Calculated properties

We ran r2SCAN on Au1 In1 Ni1 Sn1 [P3m1] and found that its electron-phonon resistivity at 300 K is 8.9 μΩ cm.